Calculated properties

crystal, symmetry, case, functional, remark, step dipole moment per repeat unit (positive when it reduces the work function) [D]
TiN, Fm-3m, "open ledge along [11-2] on the (111) surface terminated by the Ti layer, unreconstructed, step height one layer, (243) vicinal with 8.9 Å terraces, runner-up edge termination by PBEsol energy (chemical potentials midway between pure-element limits), minimum-coordination atom Ti with 2 neighbours, stoichiometric step", r2SCAN+rVV10 on rescaled PBEsol geometries, "run without spin, though a magnetic state lies lower; such dipoles came out smaller than the few measured ones", 1.117